* near-interface O vacancy in GeO2/Ge(001), 0.4 Å into the amorphous GeO2 from interface 1: HISS (remark: one site in one model; one charge is only metastable; the same calculation in HSE06 missed its lab check) +2/+1 CTL with respect to the VBM of Ge -0.08 eV, +2/0 CTL with respect to the VBM of Ge -0.14 eV, +1/0 CTL with respect to the VBM of Ge -0.21 eV, 0/-1 CTL with respect to the VBM of Ge 1.40 eV, 0/-2 CTL with respect to the VBM of Ge 1.05 eV